{"formula": "an O vacancy with added N near the interface of amorphous HfO2 on amorphous In3GaZn2O8", "case": "0.5 Å into the amorphous In3GaZn2O8 from interface 1", "xc": "HSE06 hybrid DFT", "remark": "one site in one model; a lower structure may be missing; includes a wider rearrangement of the stack; not checked against measurements", "energy released on binding a free N atom, with the defect in charge state +2 both before and after [eV]": 2.89, "binding energy of N relative to a free N atom (positive if bound), Fermi level at the VBM of amorphous In3GaZn2O8 [eV]": 5.79, "binding energy of N relative to a free N atom (positive if bound), Fermi level at midgap of amorphous In3GaZn2O8 [eV]": 3.53}
{"formula": "V_O–N complex near the a-SiO2/a-InGaZnO4 interface", "case": "z = 1.3 Å into amorphous InGaZnO4, with z = 0 at interface 1", "xc": "r2SCAN meta-GGA", "remark": "one site in one model; a lower structure may be missing; the passivant doesn't stay bonded at the defect; includes a wider rearrangement of the stack; an unsure charge correction; not checked against measurements", "binding energy of N relative to a free N atom (positive if bound), Fermi level at the VBM of amorphous InGaZnO4 [eV]": 3.17}
{"formula": "V_O–N complex near the a-HfO2/a-InGa3Zn2O8 interface", "case": "z = 5.8 Å into amorphous HfO2, with z = 0 at interface 1", "xc": "HISS", "remark": "one site in one model; a lower structure may be missing; includes a wider rearrangement of the stack; not checked against measurements", "energy released on binding a free N atom, with the defect in charge state +2 both before and after [eV]": 1.73, "binding energy of N relative to a free N atom (positive if bound), Fermi level at the VBM of amorphous InGa3Zn2O8 [eV]": 7.60, "binding energy of N relative to a free N atom (positive if bound), Fermi level at midgap of amorphous InGa3Zn2O8 [eV]": 3.79}
{"formula": "an O vacancy with added N near the interface of amorphous Al2O3 on amorphous InGaZn4O7", "case": "0.7 Å into the amorphous Al2O3 from interface 1", "xc": "HISS", "remark": "one site in one model; includes a wider rearrangement of the stack; a lower structure may be missing; not checked against measurements", "binding energy of N relative to a free N atom (positive if bound), Fermi level at the VBM of amorphous InGaZn4O7 [eV]": -1.22, "binding energy of N relative to a free N atom (positive if bound), Fermi level at midgap of amorphous InGaZn4O7 [eV]": 1.47, "E_bind of N (isolated-atom reference, positive = stable against loss of the atom), E_F at the amorphous InGaZn4O7 CBM [eV]": 5.35}
{"formula": "V_O–N complex near the a-Al2O3/a-InGaZnO4 interface", "case": "z = 1.5 Å into amorphous InGaZnO4, with z = 0 at interface 1", "xc": "r2SCAN meta-GGA", "remark": "one site in one model; the carrier is trapped on other atoms nearby; not checked against measurements", "energy released on binding a free N atom, with the defect in charge state +1 both before and after [eV]": 3.46, "energy released on binding a free N atom, with the defect in charge state 0 both before and after [eV]": 3.87}
{"formula": "V_O–N complex near the a-Al2O3/bixbyite In2O3(001) interface", "case": "in bixbyite In2O3, 0.0 Å from interface 1", "xc": "r2SCAN meta-GGA", "remark": "one site in one model; not checked against measurements", "energy released on binding a free N atom, with the defect in charge state 0 both before and after [eV]": 4.35, "N removal energy referenced to the free atom at E_F = (E_c + E_v)/2 of bixbyite In2O3 (positive if bound) [eV]": 3.06, "N binding energy E_b (free-atom reference, positive if bound, E_F at the bixbyite In2O3 CBM) [eV]": 4.79}
{"formula": "V_O–N complex near the a-HfO2/a-In2O3 interface", "case": "z = 1.3 Å into amorphous In2O3, with z = 0 at interface 1", "xc": "HSE06 hybrid DFT", "remark": "one site in one model; a nearby site is lower; a lower state of another sort isn't counted; a lower structure may be missing; includes a wider rearrangement of the stack; not checked against measurements", "energy released on binding a free N atom, with the defect in charge state +2 both before and after [eV]": 2.09}
{"formula": "V_O–N complex near the a-Al2O3/a-InGa3Zn2O8 interface", "case": "z = 0.7 Å into amorphous Al2O3, with z = 0 at interface 1", "xc": "r2SCAN meta-GGA", "remark": "one site in one model; a lower structure may be missing; includes a wider rearrangement of the stack; not checked against measurements", "binding energy of N relative to a free N atom (positive if bound), Fermi level at the VBM of amorphous InGa3Zn2O8 [eV]": 1.14, "binding energy of N relative to a free N atom (positive if bound), Fermi level at midgap of amorphous InGa3Zn2O8 [eV]": 1.99}
{"formula": "V_O–N complex near the a-Al2O3/a-In3GaZn2O8 interface", "case": "z = 0.6 Å into amorphous In3GaZn2O8, with z = 0 at interface 2", "xc": "r2SCAN meta-GGA", "remark": "one site in one model; a lower structure may be missing; includes a wider rearrangement of the stack; not checked against measurements", "energy released on binding a free N atom, with the defect in charge state +2 both before and after [eV]": 3.13, "binding energy of N relative to a free N atom (positive if bound), Fermi level at the VBM of amorphous In3GaZn2O8 [eV]": 3.86, "binding energy of N relative to a free N atom (positive if bound), Fermi level at midgap of amorphous In3GaZn2O8 [eV]": 3.27}
{"formula": "V_O–N complex near the a-HfO2/a-InGaZn4O7 interface", "case": "z = 1.0 Å into amorphous HfO2, with z = 0 at interface 1", "xc": "HISS", "remark": "one site in one model; the defect moves or rebonds away from this site; a lower structure may be missing; includes a wider rearrangement of the stack; not checked against measurements", "energy released on binding a free N atom, with the defect in charge state +2 both before and after [eV]": 1.37}